DFT results

At the PET-MAD-S 1.6 (machine-learned potential) level, Rb3FrTeSe in I2_12_12_1 shows a FrRb3Te2–FrRb3Se2 mixing energy (P-4m2 endmembers as reference) of 5.621 meV atom⁻¹.